Simulation summary

With r2SCAN molecular dynamics, we obtain for a recoiling Sb atom in Sb2Te3 (tetradymite structure, bonded to 6 Te, 140-atom cell at 0 K, at r2SCAN+rVV10's lattice, kicked along [-0.49 -0.51 1 -0.26], 24° from pointing at a bonded neighbour, on a line that passes 1.3 Å from the Te atom 2.9 Å ahead) a peak kinetic energy of any non-PKA atom (6.91 eV recoil) of 2.8 eV, a peak kinetic energy of any non-PKA atom (9.95 eV recoil) of 4.2 eV, a peak kinetic energy of any non-PKA atom (11.9 eV recoil) of 5.1 eV, a peak kinetic energy of any non-PKA atom (13.1 eV recoil) of 5.6 eV and a peak kinetic energy of any non-PKA atom (14.3 eV recoil) of 6.1 eV.
Calculations on polar orthorhombic Hf0.75Zr0.25O2 (space group 29) with a cation-site Ti fraction of 6.25% (at zero stress, one Hf23Zr7Ti2O64 SQS realization, spatially uniform switching, roles of polar and spacer layers exchanged) with HSE06 on r2SCAN+rVV10 geometries (remark: not checked against measurements; may be too low, as this method's own top may lie elsewhere; another path to the same state is lower) yield an energy barrier for polarization reversal of 26.4 meV per formula unit.
With RPBE//rev-vdW-DF2, we obtain for AlH(CH3)2(ads) → Al(CH3)2(ads) + H(ads) on Al-terminated RuAl(100), PF3-precovered at 1.9 nm⁻² (supercell area of 1.07 nm²) (remark: this method puts whole depositions too far uphill; it may split as it lands) a surface reaction energy ΔE, each adsorbate in its own cell of 0.47 eV.
Calculations on K on Al's site in wurtzite AlN (space group P63mc) (net spin 1 μB at charge -1 and 0 μB at charge -2) with r²SCAN yield a ΔQ (-1/-2) of 1.82 amu^½ Å and a max. atomic displacement, -1/-2 of 0.20 angstrom.
Calculations on an ordered monolayer of the phosphonic acid C11H23O3P (R-PO(OH)2 → RPO3H* + H*, R = undec-10-enyl, H* on a surface anion) on clean (001) surface of monoclinic WO3 (molecules packed at 1.84 per nm², 1 to a cell) with rev-vdW-DF2 (remark: this kind of calculation missed its lab check; such tilts were far too large; protons moved, so the layer isn't quite the equation's product) yield an angle between the chain axis and the surface normal of 69 degrees.
Calculations on a surface Co atom (bonded to 9 Co, and to O of the adsorbate; 0.1 Å above the adsorbate-free surface's top heavy atom) beside intact adsorbed H2O on bare Co(0001) slab (surface coverage 1.19 nm⁻²) with PBEsol ΔSCF on r2SCAN+rVV10 geometries (remark: about the mean of a spin-split line) yield a Co 2p3/2 binding energy shift relative to the substrate peak of -0.15 eV.
With r2SCAN+rVV10, we obtain for HCl-covered GaAs(110) (6.7 HCl/nm², initially bare) (1.35 nm² supercell) (remark: a rebuilt layer, which a real surface needn't reach) a mean QTAIM (Bader) atomic charge of added H bonded to 1 As of -0.16 e and a mean H-As bond length for added H bonded to 1 As of 1.500 angstrom.
Calculations on a silicon-on-carbon antisite defect complexed with a vanadium-on-silicon substitution in 4H-SiC (space group P6_3mc) (4H polytype, charge -1, spin 1, on the quasi-cubic site of C and the quasi-cubic site of Si, about C3v symmetry, nucleus: V with 4 C at 2.00 to 2.42 Å and 4 Si at 2.28 to 2.65 Å, part of the defect and with the most spin) with r2SCAN on HSE06 geometries yield an atomic spin population (Voronoi partitioning) of 1.609 electrons.